First-principles data

formula	system	method	remark	result
OH-terminated amorphous TiO2 (4.1 OH nm⁻²)	reaction O-H* + Hf(NMe2)4 → O-Hf(NMe2)3* + HNMe2 (Hf(NMe2)4 = tetrakis(dimethylamido)hafnium) at a full inhibitor layer of butylphosphonic acid (bound by BuPO3H2 + OH* → PC4H10O3* + H2O; 3.4 per nm²), in-plane cell area 1.46 nm², pressure of the gas 10 Pa	transition-state theory on r²SCAN+rVV10	not checked against measurements; from a constrained structure, not a true saddle; one patch of a glass that a learned potential made; the final products' energy is unknown; with estimated vibrations	log10 of the net rate per site in s⁻¹, ignoring competing reactions (150 °C) -67.0; log10 of the net rate per site in s⁻¹, ignoring competing reactions (250 °C) -55.4; log10 of the net rate per site in s⁻¹, ignoring competing reactions (350 °C) -47.4
TiN(111) + 1 ML O (next-layer N sites) + 1/3 ML H (on O)	reaction O-H* + HfCp(OMe)3 → O-Hf(C5H5)(OMe)2* + MeOH (with further changes of bonds; HfCp(OMe)3 = (cyclopentadienyl)trimethoxohafnium), in-plane cell area 0.93 nm², pressure of the gas 10 Pa	transition-state theory on rev-vdW-DF2//r²SCAN+rVV10	this method missed its lab check on sticking probabilities; an upper limit; crowded by its periodic images; no saddle was found; other bonds change too	log10 of the net rate per site in s⁻¹, ignoring competing reactions (150 °C) 4.1; log10 of the net rate per site in s⁻¹, ignoring competing reactions (250 °C) 4.1; log10 of the net rate per site in s⁻¹, ignoring competing reactions (350 °C) 4.1; log10 of the net rate per site in s⁻¹, ignoring competing reactions (450 °C) 3.9
bare (0001) face of ruthenium	reaction Hf(NMe2)4 → C8H23HfN4* + H* (by C-H scission; Hf(NMe2)4 = tetrakis(dimethylamido)hafnium) at a full inhibitor layer of hexanethiol (bound by HexSH → C6H13S* + ½ H2; 5.7 per nm²), in-plane cell area 1.57 nm², pressure of the gas 10 Pa	transition-state theory on r²SCAN+rVV10	not checked against measurements; from a constrained structure, not a true saddle; the final products' energy is unknown; with estimated vibrations	log10 of the net rate per site in s⁻¹, ignoring competing reactions (150 °C) -82.0; log10 of the net rate per site in s⁻¹, ignoring competing reactions (250 °C) -67.6; log10 of the net rate per site in s⁻¹, ignoring competing reactions (350 °C) -57.8
β-Si3N4(0001) with 6.0 OH and 6.0 NH per nm²	reaction O-H* + MoCp2H2 → O-MoH(C5H5)2* + H2 (MoCp2H2 = bis(cyclopentadienyl)dihydridomolybdenum), 1.50 nm² cell, gas at 10 Pa	transition-state theory on HSE06-D3(BJ)//r²SCAN+rVV10	r2SCAN+rVV10 missed its lab check on sticking probabilities; the slab has a lower form; with estimated vibrations	log10 of the net rate per site in s⁻¹, ignoring competing reactions (150 °C) -11.0; log10 of the net rate per site in s⁻¹, ignoring competing reactions (250 °C) -8.9; log10 of the net rate per site in s⁻¹, ignoring competing reactions (350 °C) -7.5; log10 of the net rate per site in s⁻¹, ignoring competing reactions (450 °C) -6.4
dried a-SiO2 with strained, exposed Si sites and 1.4 free OH/nm²	reaction PH3 → PH2* + H* (with the H going to the surface's O, opening one of the surface's Si-O bonds), in-plane cell area 1.45 nm², pressure of the gas 10 Pa	transition-state theory on ωB97M-V//r²SCAN+rVV10	r2SCAN+rVV10 missed its lab check on sticking probabilities; one patch of a glass that a learned potential made; the product can fall back, so it assumes a further step that takes 1 s; the slab has a lower form	log10 of the net rate per site in s⁻¹, ignoring competing reactions (150 °C) -6.5; log10 of the net rate per site in s⁻¹, ignoring competing reactions (250 °C) -5.1; log10 of the net rate per site in s⁻¹, ignoring competing reactions (350 °C) -4.1; log10 of the net rate per site in s⁻¹, ignoring competing reactions (450 °C) -4.2
bare (110) face of molybdenum	reaction [C6H5N]H* + SiH3(NiPr2) → [C6H5N]SiH3* + HNiPr2 (SiH3(NiPr2) = (diisopropylamino)silane) at a full inhibitor layer of aniline (bound by aniline → C6H6N* + ½ H2; 2.6 per nm²), in-plane cell area 1.54 nm², pressure of the gas 10 Pa	transition-state theory on r²SCAN+rVV10	not checked against measurements; an unconfirmed saddle; with estimated vibrations	log10 of the net rate per site in s⁻¹, ignoring competing reactions (150 °C) -16.6; log10 of the net rate per site in s⁻¹, ignoring competing reactions (250 °C) -13.8; log10 of the net rate per site in s⁻¹, ignoring competing reactions (350 °C) -11.8
Cu2O(100) with 5.6 bridging OH/nm² (model of native copper oxide)	reaction HfCp(OMe)3 → Hf(C5H5)(OMe)2* + OMe* (with one of the surface's OH pulled off it and onto the Hf, so that the unit has no bond to the surface; HfCp(OMe)3 = (cyclopentadienyl)trimethoxohafnium), in-plane cell area 1.43 nm², pressure of the gas 10 Pa	transition-state theory on optB88-vdW//r²SCAN+rVV10	r2SCAN+rVV10 missed its lab check on sticking probabilities; a product has no bond to the surface, and might desorb; the product can fall back, so it assumes a further step that takes 1 s; with estimated vibrations	log10 of the net rate per site in s⁻¹, ignoring competing reactions (150 °C) -2.6; log10 of the net rate per site in s⁻¹, ignoring competing reactions (250 °C) -5.5; log10 of the net rate per site in s⁻¹, ignoring competing reactions (350 °C) -7.4; log10 of the net rate per site in s⁻¹, ignoring competing reactions (450 °C) -8.8
bare W(110)	reaction Si(nPr)Cl3 → SiC3H7Cl* + Cl* + Cl* (in which further bonds part too; Si(nPr)Cl3 = trichloro(propyl)silane), 1.13 nm² cell, gas at 10 Pa	transition-state theory on optB88-vdW//r²SCAN+rVV10	r2SCAN+rVV10 missed its lab check on sticking probabilities; a lower path may exist; other bonds change too	log10 of the net rate per site in s⁻¹, ignoring competing reactions (150 °C) 3.5; log10 of the net rate per site in s⁻¹, ignoring competing reactions (250 °C) 2.7; log10 of the net rate per site in s⁻¹, ignoring competing reactions (350 °C) 2.1; log10 of the net rate per site in s⁻¹, ignoring competing reactions (450 °C) 1.7
OH-terminated amorphous Al2O3 (7.2 OH nm⁻²)	reaction [C4H12NSi]* + Mo(C6H6)2 → [C4H12NSi]Mo(C6H6)* + C6H6 at a full inhibitor layer of bis(dimethylamino)dimethylsilane (bound by SiMe2(NMe2)2 + H* → SiC4H12N* + C2H7N; 1.8 per nm²), in-plane cell area 1.11 nm², pressure of the gas 10 Pa	transition-state theory on rev-vdW-DF2//r²SCAN+rVV10	not checked against measurements; a structure isn't fully relaxed; from a constrained structure, not a true saddle; one patch of a glass that a learned potential made; the slab has a lower form; the true top may be higher; with estimated vibrations	log10 of the net rate per site in s⁻¹, ignoring competing reactions (150 °C) -20.9; log10 of the net rate per site in s⁻¹, ignoring competing reactions (250 °C) -16.7; log10 of the net rate per site in s⁻¹, ignoring competing reactions (350 °C) -13.9
a-HfO2 surface covered with fluorine at 6.7 atoms/nm²	reaction F* + RuO4 → RuO4F* (bound by one of its O in the place of that F), in-plane cell area 1.19 nm², pressure of the gas 10 Pa	transition-state theory on r²SCAN+rVV10	this method missed its lab check on sticking probabilities; one patch of a glass that a learned potential made; the product can fall back, so it assumes a further step that takes 1 s; the slab has a lower form	log10 of the net rate per site in s⁻¹, ignoring competing reactions (150 °C) -17.4; log10 of the net rate per site in s⁻¹, ignoring competing reactions (250 °C) -16.4; log10 of the net rate per site in s⁻¹, ignoring competing reactions (350 °C) -15.8; log10 of the net rate per site in s⁻¹, ignoring competing reactions (450 °C) -15.3
bare (111) face of copper	reaction C2H5O* → C2H5* + O* at a full inhibitor layer of ethanol (bound by EtOH → C2H5O* + ½ H2; 4.7 per nm²), A = 1.48 nm² per cell	transition-state theory on optB88-vdW//r²SCAN+rVV10	r2SCAN+rVV10 missed its lab check on layers' densities and losses; the product can fall back, so it assumes a further step that takes 1 s; the products may lie far above their lowest places; with estimated vibrations	log10 of the net rate per site in s⁻¹, ignoring competing reactions (150 °C) -10.1; log10 of the net rate per site in s⁻¹, ignoring competing reactions (250 °C) -8.1; log10 of the net rate per site in s⁻¹, ignoring competing reactions (350 °C) -6.8; log10 of the net rate per site in s⁻¹, ignoring competing reactions (450 °C) -5.8
bare Pt(111)	reaction Hf(NMe2)4 → C8H23HfN4* + H* (by C-H scission; Hf(NMe2)4 = tetrakis(dimethylamido)hafnium) at a full inhibitor layer of aniline (bound by aniline → aniline*; 1.8 per nm²), less one molecule per cell,, 1.67 nm² cell, gas at 10 Pa	transition-state theory on rev-vdW-DF2//r²SCAN+rVV10	not checked against measurements; assumes that the H is carried off; with estimated vibrations	log10 of the net rate per site in s⁻¹, ignoring competing reactions (150 °C) 2.0; log10 of the net rate per site in s⁻¹, ignoring competing reactions (250 °C) 3.6; log10 of the net rate per site in s⁻¹, ignoring competing reactions (350 °C) 2.5
AlN(0001) surface terminated by NH2 on three quarters of the top Al and by NH3 on the remaining quarter	reaction N-H* + Ru(C6H6)(chd) → N-Ru(C6H6)(chd·H)* (Ru(C6H6)(chd) = (benzene)(1,3-cyclohexadiene)ruthenium), in-plane cell area 1.00 nm², pressure of the gas 10 Pa	transition-state theory on r²SCAN+rVV10	this method missed its lab check on sticking probabilities; a lower path may exist; includes a surface proton's move; the polar slab has an unscreened field; the product can fall back, so it assumes a further step that takes 1 s	log10 of the net rate per site in s⁻¹, ignoring competing reactions (150 °C) -24.2; log10 of the net rate per site in s⁻¹, ignoring competing reactions (250 °C) -22.4; log10 of the net rate per site in s⁻¹, ignoring competing reactions (350 °C) -21.3; log10 of the net rate per site in s⁻¹, ignoring competing reactions (450 °C) -20.4
Si0.5Ge0.5(100)-(2×1) slab with one H adsorbed on each atom of the surface dimers	reaction Ge-H* + Hf(NMe2)4 → Ge-Hf(NMe2)3* + HNMe2 (Hf(NMe2)4 = tetrakis(dimethylamido)hafnium), in-plane cell area 1.22 nm², pressure of the gas 10 Pa	transition-state theory on HSE06-D3(BJ)//r²SCAN+rVV10	r2SCAN+rVV10 missed its lab check on sticking probabilities; one random arrangement of the alloy	log10 of the net rate per site in s⁻¹, ignoring competing reactions (150 °C) 2.6; log10 of the net rate per site in s⁻¹, ignoring competing reactions (250 °C) 1.6; log10 of the net rate per site in s⁻¹, ignoring competing reactions (350 °C) 0.9; log10 of the net rate per site in s⁻¹, ignoring competing reactions (450 °C) 0.5
hydroxylated monoclinic ZrO2(-111), with 4.5 bridging OH per nm²	reaction OH* + EtOH → OEt* + H2O (EtOH = ethanol), 1.33 nm² cell, gas at 10 Pa	transition-state theory on optB88-vdW//r²SCAN+rVV10	r2SCAN+rVV10 missed its lab check on sticking probabilities; an upper limit; includes a rearrangement of the surface; no saddle was found	log10 of the net rate per site in s⁻¹, ignoring competing reactions (150 °C) 4.6; log10 of the net rate per site in s⁻¹, ignoring competing reactions (250 °C) 4.5; log10 of the net rate per site in s⁻¹, ignoring competing reactions (350 °C) 4.5; log10 of the net rate per site in s⁻¹, ignoring competing reactions (450 °C) 4.4
hydroxylated rutile SnO2(110), with 4.7 terminal OH and 4.7 bridging OH per nm²	reaction SiMe3(NMe2) → SiC5H15N(H)* (in which the surface's O-H bond parts, with what it took from the surface in brackets; SiMe3(NMe2) = (dimethylamino)trimethylsilane), in-plane cell area 1.29 nm², pressure of the gas 10 Pa	transition-state theory on optB88-vdW//r²SCAN+rVV10	r2SCAN+rVV10 missed its lab check on sticking probabilities; a lower, reacted state exists; no saddle was found; sensitive to the slab's thickness; the product can fall back, so it assumes a further step that takes 1 s; with estimated vibrations	log10 of the net rate per site in s⁻¹, ignoring competing reactions (150 °C) -3.8; log10 of the net rate per site in s⁻¹, ignoring competing reactions (250 °C) -6.0; log10 of the net rate per site in s⁻¹, ignoring competing reactions (350 °C) -7.5; log10 of the net rate per site in s⁻¹, ignoring competing reactions (450 °C) -8.6
OH-terminated amorphous Ta2O5 (4.7 OH nm⁻²)	reaction O-H* + HfCl4 → O-HfCl3* + HCl at a full inhibitor layer of ethanol (bound by EtOH + OH* → C2H5O* + H2O; 4.7 per nm²), less one molecule per cell,, in-plane cell area 1.27 nm², pressure of the gas 10 Pa	transition-state theory on r²SCAN+rVV10	not checked against measurements; one patch of a glass that a learned potential made; the slab has a lower form; with estimated vibrations	log10 of the net rate per site in s⁻¹, ignoring competing reactions (150 °C) 4.2; log10 of the net rate per site in s⁻¹, ignoring competing reactions (250 °C) 4.1; log10 of the net rate per site in s⁻¹, ignoring competing reactions (350 °C) 4.1
Si(100)-(2×1), with one H on each dimer atom	reaction Ru(PhEt)(Et-chd) → Ru(PhEt)* + Et-chd (Ru(PhEt)(Et-chd) = (1-ethyl-1,4-cyclohexadiene)(ethylbenzene)ruthenium), 1.18 nm² cell, gas at 10 Pa	transition-state theory on optB88-vdW//r²SCAN+rVV10	r2SCAN+rVV10 missed its lab check on sticking probabilities; a lower path may exist; from a constrained structure, not a true saddle; other bonds change too; with estimated vibrations	log10 of the net rate per site in s⁻¹, ignoring competing reactions (150 °C) 1.1; log10 of the net rate per site in s⁻¹, ignoring competing reactions (250 °C) 0.1; log10 of the net rate per site in s⁻¹, ignoring competing reactions (350 °C) -0.6; log10 of the net rate per site in s⁻¹, ignoring competing reactions (450 °C) -1.0